Simulation summary

We ran r²SCAN+rVV10 on the etch step (*O)2SiF2 + F(g) → (*O)SiF3 + *O• (F• breaking the Si-O back bond, from the Si side; once the site has reacted with 1 HF) on amorphous SiO2 with 4.1 F per nm² (at a site where one Si atom starts bonded to F at 1.56, F at 1.57, O at 1.60, O at 1.60 Å, 1.45 nm² cell) (remark: not checked against measurements; one patch of a glass that a learned potential made; one site of one small amorphous model; the surface is metastable, as it has a lower form) and found that its adsorption energy before reaction (negative if bound) is -0.42 eV and its energy of the product relative to the separated reactants is -1.09 eV.
We ran r²SCAN+rVV10 on the reaction O-H* + TiCl4 → O-TiCl3* + HCl (first ligand exchange) on α-Al2O3(0001) after chlorination, with 5.1 terminal Cl/nm² and 5.1 bridging OH/nm² (1.37 nm² cell) (remark: not checked against measurements) and found that its reactant adsorption energy (negative if bound) is -0.27 eV, its reaction energy from separated reactants to separated products is 1.72 eV, its reaction energy at the best site found, after byproduct desorption and relative to the separated reactants is 1.31 eV, its pre-desorption reaction energy E_rxn (vs. separated reactants) is 1.52 eV and its energy required to desorb the gaseous product is 0.20 eV.
We ran HSE06-D3(BJ)//r²SCAN+rVV10 on the reaction SiH4(g) → SiH3* + H* (dissociative adsorption; SiH3 goes to the Al atom and H to the N atom) at two top atoms that face each other across a trough (bare Al and bare N) on clean AlN(10-10) surface (1.23 nm² cell) (remark: not checked against measurements) and found that its adsorption energy before reaction (negative if bound) is -0.66 eV and its E(product) − E(separated reactants) is -1.82 eV.
When the reaction N-H* + SiH3(NiPr2) → N-SiH3* + HNiPr2 (first ligand exchange) on amorphous Si3N4 with 4.3 NH2 and 4.3 NH per nm² (1.16 nm² cell) is calculated with r²SCAN+rVV10 (remark: not checked against measurements; one patch of a glass that a learned potential made), the reactant adsorption energy (negative if bound) is -0.71 eV.
When the reaction Si-H* + Pt(acac)2 → Si-Pt(acac)* + Hacac (ligand exchange on a hydrogen-ended surface) on Si(100)-(2×1), with one H on each dimer atom (1.18 nm² cell) is calculated with RPBE//r²SCAN+rVV10 (remark: not checked against measurements), the reactant adsorption energy (negative if bound) is 0.46 eV, the reaction energy from separated reactants to separated products is -0.20 eV, the pre-desorption reaction energy E_rxn (vs. separated reactants) is 0.47 eV and the energy required to desorb the gaseous product is -0.67 eV.
When the reaction AsH2C(CH3)3(g) → AsHC(CH3)3* + H* (dissociative adsorption) at two atoms of one trimer (bare As and bare As) on InAs (111)B (clean, 2x2 reconstruction) (1.92 nm² cell) is calculated with ωB97M-V//r²SCAN+rVV10 (remark: not checked against measurements), the adsorption energy before reaction (negative if bound) is -0.54 eV and the E(product) − E(separated reactants) is -0.48 eV.
When the reaction O-H* + SiH(NMe2)3 → O-SiH(NMe2)2* + HNMe2 (first ligand exchange) on wurtzite ZnO(0001) with a bridging hydroxyl coverage of 5.6 OH/nm² (1.08 nm² cell) is calculated with r²SCAN+rVV10 (remark: not checked against measurements; a more strongly bound state lies off this path; the polar slab has an unscreened field), the adsorption energy before reaction (negative if bound) is -1.36 eV.
When the reaction W(CO)6 → W(CO)5* + CO (neutral ligand's displacement) on hydroxylated monoclinic HfO2(-111) with 2.3×10¹⁴ cm⁻² terminal and 2.3×10¹⁴ cm⁻² bridging OH groups (1.31 nm² cell) is calculated with rev-vdW-DF2//r²SCAN+rVV10 (remark: not checked against measurements; a more strongly bound state lies off this path), the adsorption energy before reaction (negative if bound) is -0.65 eV.
When the etch step *InF + F2(g) → *InF-F + F (on 1 P), where F is shared with In (F2 splitting its F-F bond; once the site has reacted with 1 F2) on bare (110) facet of InP (1.47 nm² cell) is calculated with HSE06-D3(BJ)//r²SCAN+rVV10 (remark: not checked against measurements), the adsorption energy before reaction (negative if bound) is -0.01 eV and the energy of the product relative to the separated reactants is -5.73 eV.
When the reaction B(C2H5)3(g) + H* → B(C2H5)2* + C2H6(g) (exchange with a surface group; the molecule's C atom bonds to the surface group's H atom, and the rest of the molecule stays on the surface) at a surface Ga atom on H-passivated GaN(0001) (H on three top atoms in four, 1.05 nm² cell) is calculated with rev-vdW-DF2//r²SCAN+rVV10 (remark: not checked against measurements), the adsorption energy before reaction (negative if bound) is -0.57 eV, the reaction energy from separated reactants to separated products is 0.29 eV, the pre-desorption reaction energy, from separated reactants to adsorbed products is -0.13 eV and the ΔE_des of the gaseous product is 0.42 eV.
When the etch step (*Ge)GeI3 + I2(g) → *GeI + GeI4(g) (I2 breaking the last Ge-Ge back bond; once the site has reacted with 2 HI) on Ge(111) with every top Ge atom bearing a single H (1.25 nm² cell) is calculated with r²SCAN+rVV10 (remark: not checked against measurements), the adsorption energy before reaction (negative if bound) is -0.58 eV and the reaction energy from the separated reactants to the separated products is -1.11 eV.
We ran HSE06-D3(BJ)//r²SCAN+rVV10 with a CCSD(T) cluster correction on the etch step (*C)2(*CF)CF + HF(g) → (*C)2CF2 + *CHF (HF breaking the C-C dimer bond) on C(100)-(2×1):F diamond with one F per dimer C (1.01 nm² cell) (remark: not checked against measurements) and found that its reactant adsorption energy (negative if bound) is -0.06 eV and its energy change on forming the product from the separated reactants is 5.81 eV.
We ran r²SCAN+rVV10 on the reaction O-H* + Zr(MeCp)2Me(OMe) → O-Zr(MeCp)2Me* + MeOH (first ligand exchange) on hydroxylated m-ZrO2(-111) with 4.5 bridging OH per nm² (1.33 nm² cell) (remark: not checked against measurements; includes a rearrangement of the surface) and found that its reactant adsorption energy (negative if bound) is -1.80 eV.
We ran rev-vdW-DF2//r²SCAN+rVV10 on the reaction N2H4(g) + H* → N2H3* + H2(g) (exchange with a surface group; the molecule's H atom bonds to the surface group's H atom, and the rest of the molecule stays on the surface) at a surface In atom on H-passivated InN(0001) (H on three top atoms in four, 1.30 nm² cell) (remark: not checked against measurements; other bonds change too) and found that its adsorption energy before reaction (negative if bound) is -1.71 eV, its reaction energy from separated reactants to separated products is -0.99 eV, its pre-desorption reaction energy, from separated reactants to adsorbed products is -0.95 eV and its ΔE_des of the gaseous product is -0.04 eV.
We ran ωB97M-V//r²SCAN+rVV10 on the ligand transfer F* + Ga(CH3)3 → CH3* + GaF(CH3)2, which hands CH3 to a top La atom (originally bonded to 9 F) on (0001) LaF3 (1.33 nm² cell) (remark: not checked against measurements) and found that its adsorption energy before reaction (negative if bound) is -1.07 eV and its energy of the adsorbed product state with respect to the separated reactants is 0.64 eV.
We ran rev-vdW-DF2//r²SCAN+rVV10 on the reaction Ge2H6(g) + Cl* → GeH3* + GeH3Cl(g) (exchange with a surface group; the two bonds swap partners) at a surface Sn atom next to Ge on Cl-passivated Ge(001)-(2×1) (2.56 nm² cell) (remark: not checked against measurements) and found that its adsorption energy before reaction (negative if bound) is -0.26 eV.
When the reaction Ga(CH3)3(g) + H* → Ga(CH3)2* + CH4(g) (exchange with a surface group; the two bonds swap partners) at a surface Ge atom next to Ge on H/Si(001)-(2×1) surface (2.36 nm² cell) is calculated with HSE06-D3(BJ)//r²SCAN+rVV10 with a CCSD(T) cluster correction (remark: not checked against measurements), the reactant adsorption energy (negative if bound) is -0.51 eV, the reaction energy from separated reactants to separated products is -1.19 eV, the pre-desorption reaction energy E_rxn (vs. separated reactants) is -1.38 eV and the energy required to desorb the gaseous product is 0.19 eV.
When the etch step CH3Cl(g) → CH3 (near the surface, with no covalent bond to it) + Cl (on 3 Mo) (CH3Cl breaking its C-Cl bond) on defective monolayer MoS2 (one top-layer V_S per 16 top S sites) (1.40 nm² cell) is calculated with r²SCAN+rVV10 (remark: not checked against measurements), the reactant adsorption energy (negative if bound) is -0.29 eV, the energy change on forming the product from the separated reactants is 0.23 eV and the energy of the same dissociation relative to the separated reactants, product in its lowest-energy structure found even if bonded otherwise than in the equation is -0.16 eV.
When the reaction Si2H6(g) → SiH3* + SiH3* (dissociative adsorption) at the two atoms of one dimer (bare Ge and bare Ge) on strained Ge0.875Sn0.125(001)-(2×1):H, lattice-matched in plane to Ge (−1.9%), with the reaction site excluded from the H coverage (2.56 nm² cell) is calculated with RPBE//r²SCAN+rVV10 (remark: not checked against measurements; one random arrangement of the alloy), the adsorption energy before reaction (negative if bound) is 0.22 eV and the E(product) − E(separated reactants) is -1.05 eV.
We ran HSE06-D3(BJ)//r²SCAN+rVV10 on the reaction OH* + NH3 → NH2* + H2O (surface group's replacement) on hydroxylated β-Ga2O3(010), with 5.8 terminal OH and 5.8 bridging OH per nm² (1.37 nm² cell) (remark: not checked against measurements) and found that its adsorption energy before reaction (negative if bound) is -1.09 eV, its reaction energy from separated reactants to separated products is 0.27 eV, its pre-desorption reaction energy, from separated reactants to adsorbed products is -0.31 eV and its ΔE_des of the gaseous product is 0.59 eV.
We ran RPBE//r²SCAN+rVV10 on the reaction N-H* + TiBr4 → N-TiBr3* + HBr (first ligand exchange) on TiN(111) capped by a complete NH layer occupying the next N layer's sites (0.93 nm² cell) (remark: not checked against measurements) and found that its adsorption energy before reaction (negative if bound) is -0.25 eV, its reaction energy from separated reactants to separated products is 1.14 eV, its E(separated products, best site found) − E(separated reactants) is 0.37 eV, its pre-desorption reaction energy, from separated reactants to adsorbed products is 1.12 eV and its ΔE_des of the gaseous product is 0.02 eV.
When the reaction WCl5 → WCl4* + Cl* (dissociative adsorption) on uncovered Re(0001) surface (1.05 nm² cell) is calculated with rev-vdW-DF2//r²SCAN+rVV10 (remark: not checked against measurements), the adsorption energy before reaction (negative if bound) is -4.46 eV, the E(product) − E(separated reactants) is -4.58 eV and the ΔE_rxn from the separated reactants to the product, at the most favourable site found is -5.21 eV.
We ran rev-vdW-DF2//r²SCAN+rVV10 on the reaction WCl5 → WCl4* + Cl* (dissociative adsorption) on uncovered Co(0001) surface (0.84 nm² cell) (remark: not checked against measurements; its electronic state is in doubt) and found that its adsorption energy before reaction (negative if bound) is -3.80 eV, its E(product) − E(separated reactants) is -3.89 eV and its ΔE_rxn from the separated reactants to the product, at the most favourable site found is -4.27 eV.
We ran r²SCAN+rVV10 on the reaction PH3(g) → PH2* + H* (dissociative adsorption; PH2 goes to the Ga atom and H to the Sb atom) at two bonded surface atoms (bare Ga and bare Sb) on clean GaAs(110) surface (1.35 nm² cell) (remark: not checked against measurements) and found that its adsorption energy before reaction (negative if bound) is -0.81 eV and its E(product) − E(separated reactants) is 0.08 eV.